MgMnSe2 (P-4m2), +2% biaxial strain in the (001) plane by HSE -> net spin moment 1.25 μB/atom
rhombohedral FeNiF6 (R-3, #148), at p = 4 GPa by HSE -> net spin moment 0.75 μB/atom
Ca2IrGaO6 (C2/m), +0.75% biaxial strain in the (010) plane by GGA-PBEsol -> net spin moment 0.17 μB/atom
LaCo2Zn2 (I4/mmm), on the lattice of LaPt2Zn2 by r²SCAN -> net spin moment 0.54 μB/atom
BiVF6 (Fm-3m) by GGA-PBEsol -> net spin moment 0.25 μB/atom
hexagonal BaFe4O7 (P63/m, #176), uniaxial [1-100] strain of +2.25%, laterally clamped by HSE (remark: not the ground state) -> net spin moment 1.67 μB/atom
monoclinic MnAuSe4 (P2/m, #10), magnetic ordering: 120° spiral by GGA-PBEsol -> net spin moment 0.00 μB/atom
tetragonal MnFe5Al6 (P4/mmm, #123), strained +3.38% in shear between [110] and [001] by LAK -> net spin moment 1.13 μB/atom
monoclinic CuSnO2 (C2/m, #12) by rVV10 -> net spin moment 0.00 μB/atom
NpIr2Ge2 (I4/mmm) by r²SCAN -> net spin moment 0.84 μB/atom
wolframite-type MnMoO4 (P2/c) by r²SCAN (remark: not the ground state) -> net spin moment 0.83 μB/atom
orthorhombic Mn3Fe2Co2 (Fmmm, #69), at p = 1.5 GPa by GGA-PBEsol -> net spin moment 1.48 μB/atom
orthorhombic FePtNi14 (Amm2, #38), ε_biax = -2.25% in the (100) plane by r²SCAN -> net spin moment 0.87 μB/atom
tetragonal Sr2FeTaO6 (P4/mmm, #123), +3% (001) biaxial strain, out-of-plane dimension fixed by rev-vdW-DF2+U -> net spin moment 0.50 μB/atom
monoclinic SrMg2NiF8 (P2/m, #10), uud spin arrangement by rVV10+U -> net spin moment 0.06 μB/atom
VO2 (Fmm2) by rVV10 -> net spin moment 0.22 μB/atom
tetragonal TiAg5 (P4/mmm, #123) by GGA-PBEsol -> net spin moment 0.14 μB/atom
monoclinic Ba2RuCoO6 (C2/m, #12), at the lattice parameters of Sr2RuCoO6 by HSE -> net spin moment 0.30 μB/atom
orthorhombic Pt5PdCo6 (Immm, #71) by GGA-PBEsol -> net spin moment 1.11 μB/atom
trigonal NiCu (P3m1, #156), at p = 4 GPa by WC -> net spin moment 0.20 μB/atom
MnNiP (P4/nmm) by GGA-PBEsol -> net spin moment 0.67 μB/atom
tetragonal NpNi2Si2 (I4/mmm, #139) by GGA-PBEsol -> net spin moment 0.00 μB/atom
tetragonal Ni4Au3 (I4/mmm, #139), ferromagnetic configuration by HSE -> net spin moment 0.44 μB/atom
trigonal CuSiF6 (P-31c, #163) by GGA-PBEsol -> net spin moment 0.12 μB/atom
tetragonal LaMn12 (I4/mmm, #139) by r²SCAN (remark: doubtful) -> net spin moment 1.22 μB/atom
orthorhombic CoNiZnO4 (Imma, #74), at p = 5 GPa by HSE -> net spin moment 0.14 μB/atom
rhombohedral CrWN2 (R3m, #160), uud spin arrangement by GGA-PBEsol -> net spin moment 0.17 μB/atom
cubic VNbFe4 (F-43m, #216) by SCAN (remark: doubtful: the cells may be in different spin or electronic states, so their differences needn't come from the stated change) -> net spin moment 1.61 μB/atom
tetragonal TiFePt2 (I4/mmm, #139) by optB86b-vdW -> net spin moment 0.59 μB/atom
rhombohedral HfTaMoS6 (R3, #146) by mBEEF -> net spin moment 0.33 μB/atom
tetragonal Hf2CoIn (P4/mmm, #123), alternating spin-up and spin-down (001) planes by r2SCAN-L -> net spin moment 0.00 μB/atom
monoclinic CoNi4Cu3 (P2/m, #10), ε_biax = +1% in the (001) plane by WC -> net spin moment 0.43 μB/atom